Computed values

amorphous SiO2 with 4.1 OH/nm², TiCl4 adsorbed on a full inhibitor layer of acetic acid (bound by AcOH + OH* → C2H3O2* + H2O; 3.4 per nm²), 1.45 nm² cell; r2SCAN+rVV10 (remark: one patch of a glass that a learned potential made; the slab has a lower form); shortest titanium–oxygen distance, from the molecule to an inhibitor 2.14 angstrom; height of the precursor Ti atom above the topmost heavy atom of the undisturbed layer -0.2 angstrom; Q_Bader(adsorbate) -0.06 e
CoNb4P [P4/mcc, tetragonal], r2SCAN structure; LAK + Boltzmann transport with a constant mean free path (remark: the same calculation in r2SCAN missed its lab check; the mean Hall coefficient's sign depends on the scattering that is assumed); low-field Hall coefficient R0 for H ∥ a at T = 295 K -2.21 ×10⁻¹⁰ m³/C; normal Hall coefficient at 295 K in a weak magnetic field parallel to c (negative for n-type conduction) 4.89 ×10⁻¹⁰ m³/C; ordinary RH at 295 K (low-field limit, directional average, negative if electron-like) 0.156 ×10⁻¹⁰ m³/C
zinc-blende Ge0.5Si0.5, silicon-site bismuth, ordered model, charge +1, no free-carrier scattering, 1e20 defects/cm³; PBEsol (partly with r2SCAN force constants) + T-matrix and Boltzmann transport (remark: the same calculation in r2SCAN missed its lab check on dopants that give free carriers; from a small supercell, whose images affect the defect strongly; the real, disordered material conducts heat much less well); avg. phonon-defect scattering rate (ΔIFC only, f = 0.5 THz) 0.0033 ns⁻¹; avg. phonon-defect scattering rate (ΔIFC only, f = 1 THz) 0.064 ns⁻¹; avg. phonon-defect scattering rate (ΔIFC only, f = 1.5 THz) 0.56 ns⁻¹; avg. phonon-defect scattering rate (ΔIFC only, f = 2 THz) 12 ns⁻¹; avg. phonon-defect scattering rate (ΔIFC only, f = 3 THz) 38 ns⁻¹; avg. phonon-defect scattering rate (ΔIFC only, f = 4 THz) 30 ns⁻¹
polar orthorhombic (Pca21) Hf0.5Zr0.5O2 with La on 12.5% of the cation sites and compensating vacancies on 3.12% of the O sites, stress-free, one quasi-random Hf14Zr14La4O62 cell; r2SCAN+rVV10 (remark: not checked against measurements); mean optical dielectric constant 4.80
bare Co(0001) surface, C atom (in C6H6N; bonded to H and 2 C, and to Co of the surface; one of 2 alike) of the adsorbed product of the step aniline → NHPh* + H* (aniline dissociates at a bond to H), coverage 1.19 per nm²; PBEsol ΔSCF on r2SCAN+rVV10 geometries (remark: not checked against measurements; the product may have lower forms); C 1s XPS chemical shift, vacuum-referenced by adding the adsorbate-free surface's work function, with respect to C bound to H and 2 C in gas-phase aniline (1.39 and 1.40 Å from its heavy neighbours) -0.45 eV
the aqueous cleavage of the Ge-H bond of GeH3-H by water, 3 further explicit waters, in pure water, direct path with no adduct; DLPNO-CCSD(T)/CBS//B3LYP-D4 plus ωB97M-V/SMD solvation (remark: this method missed its lab check; ωB97M-V's barriers for Ge and SiGe are far above those from measured etch rates); activation free energy at 25 °C (largest rise from the reactants or any earlier minimum) 208.4 kJ/mol; log10(k_Eyring/s⁻¹) per bond at 25 °C in pure water -23.7
Mo(110) with 3.6 F per nm² on its terrace, etch step *MoO + *F → MoOF(g) (the Mo is an adatom, and takes F from the terrace), 1.12 nm² cell; RPBE//r2SCAN+rVV10 (remark: not checked against measurements); ΔE‡ 0.21 eV; Ea,rev (from the adsorbed products) 0.59 eV
the gas-phase dissociative electron attachment e⁻ + 1-C6H12 → CH2CHCH2CH2⁻ + C2H5, parent molecule: 1-hexene; ωB97M-V//ωB97X-D3(BJ) (remark: not checked against measurements); reaction threshold energy from thermochemistry at 0 K 3.59 eV
an isolated pair of neutral Ru and Pd atoms, lowest electronic state found, relative to the separate atoms; scalar-relativistic ωB97M-V (remark: not checked against measurements); interaction energy ΔE_int at 0.35 Å 8102.8 eV; interaction energy ΔE_int at 0.4 Å 5554.7 eV; interaction energy ΔE_int at 0.45 Å 3946.7 eV; interaction energy ΔE_int at 0.5 Å 2903.2 eV; interaction energy ΔE_int at 0.6 Å 1657.6 eV; interaction energy ΔE_int at 0.7 Å 963.6 eV
splitting of a free SF5Cl molecule into neutral SF4Cl and F fragments; CCSD(T)//ωB97X-D3(BJ) (remark: not checked against measurements); bond dissociation energy (BDE) at 0 K 4.02 eV
the gas-phase dissociative electron attachment e⁻ + TeH → Te⁻ + H; PBE0-D3(BJ)//ωB97X-D3(BJ) (remark: not checked against measurements); reaction threshold energy from thermochemistry at 0 K 0.80 eV
O interstitial defect in a low-density amorphous InGaZnO4 network (4.75 g cm⁻³), at a site where it rests at charge 0 as a peroxide ion, with O bonded to Ga at 1.89 Å, In at 2.15 Å, and O bonded to Zn at 2.05 Å, In at 2.22 Å; HSE06 (remark: a learned potential made the glass; not checked against measurements, and a related check on crystals missed; the RPA puts such levels lower in energy; one site in one model; includes a lasting rearrangement of the glass); E_CBM - E(2-/0) 1.26 eV